Calculated properties

## As6 I2 Mg1 O18 Sr3 (R3)
r2SCAN+rVV10 results
magnetic moment: 0.0 Bohr magnetons per atom

## Cu2 Ga1 Mn6 (I4/mmm)
DFT-r2SCAN results
ΔE_f: -0.1 eV/atom